orthorhombic NiCo7 in Pmm2 (-1.5% biaxial strain in the (001) plane) was studied in r2SCAN, where its DOS within ~0.2 eV of EF equals 0.747 states/eV per atom, its DOS spin polarization near EF equals -67.33 %, its largest local magnetic moment (spin contribution) equals 1.824 μ_B, its ΔE vs. the undeformed cell equals 5.740 meV per atom and its mean in-plane stress σ∥ (positive = tensile) equals -6.090 GPa.